Simulation summary

We ran LC-ωPBE-D3(BJ)/SMD//B3LYP-D4 on the aqueous cleavage of the B-N bond of B(OH)2-NHBH2 (a cluster model of boron nitride) by H3PO4 (with 3 extra explicit water molecules and 1 M etchant, via an associative route) (remark: this method missed its lab check; the change with temperature is unreliable) and found that its log10 of the Eyring rate per bond in s⁻¹ (80 °C, 1 mol/L of etchant) is -0.7 and its log10 of the Eyring rate per bond in s⁻¹ (160 °C, 1 mol/L of etchant) is -0.1.

We ran DFT-PBEsol on randomly distributed substitutional Si on Sc sites in orthorhombic ScSi in Cmcm, No. 63 (6.2 defects per 100 lattice sites, i.e. 12% of the Sc sublattice) (remark: many defects may have changed form on relaxing) and found that its density is 3.35 g/cm³ and its volume change from the perfect crystal with as many sites (uncertain by 0.5 points or more) is -0.4 %.

When OH⁻-induced splitting of Si(OSiH₃)(OH)F-OSiH₃ (SiO₂ model cluster) at its Si–O bond under aqueous conditions (with 3 extra explicit water molecules and 1 M etchant, via an associative route) is calculated with B3LYP-D4/C-PCM (remark: this method missed its lab check), the Gibbs energy rise at 25 °C (between the two points that set ωB97M-V's barrier) is 69.3 kJ/mol.

We ran rev-vdW-DF2 on the Mo(321) surface reaction MoO(N(CH₃)₂) → MoO + N(CH₃)₂ (all species adsorbed) (remark: this method puts whole depositions too far uphill) and found that its reaction energy (each species adsorbed separately) is -0.47 eV.

When AlHCl2 adsorbed on Al-terminated RuAl(100) is calculated with detailed balance with unit sticking on r²SCAN+rVV10//rev-vdW-DF2 (remark: the same calculation in rev-vdW-DF2 missed its lab check on binding energies), the log10 of the desorption rate constant in s⁻¹ (200 °C) is -10.8, the log10 of the desorption rate constant in s⁻¹ (300 °C) is -5.9 and the log10 of the desorption rate constant in s⁻¹ (400 °C) is -2.5.

We ran r²SCAN+rVV10 with HSE06 band edges on Mg incorporated on the Al sublattice (Mg_Al) in cubic In₃AlAs₄ in P-43m, No. 215 (alloy with ordered site occupancies, growth conditions best suited to forming the defect, μ_Mg − μ_Mg(elemental) = -1.26 eV, μ_Al − μ_Al(elemental) = -1.15 eV) (remark: not checked against measurements) and found that its formation energy with Fermi level at valence band top (charge -1) is 0.95 eV and its formation energy with Fermi level in mid gap is 0.43 eV.

We ran LDA on r²SCAN+rVV10 geometries on a proton bound to O at the 180° domain wall on (100) in tetragonal BaTiO3 (pseudomorphic to SrTiO₃, q = +1, defect coordinates (0, 0.5, 0.5) referred to the non-polar parent structure, defect coverage of one per 65 Å² of wall, planar wall displacement) (remark: not checked against measurements; uncorrected for its images' field, which can attract the wall; may not be converged with the cell's length) and found that its barrier for the wall to step through the defect (easier direction) is 0.347 eV, its barrier for the wall to step through the defect (harder direction) is 0.363 eV, its highest overall climb for the wall to pass the defect (easier direction) is 0.366 eV and its highest overall climb for the wall to pass the defect (harder direction) is 0.371 eV.

We ran DFT-r2SCAN on missing O atom with F added, near the boundary of amorphous SiO₂ on amorphous InGaZnO₄ (at a depth of 2.2 Å in amorphous InGaZnO₄ from interface 2) (remark: one site in one model; shallow levels aren't counted) and found that its stable charge across the gap of amorphous InGaZnO4 is 1 e.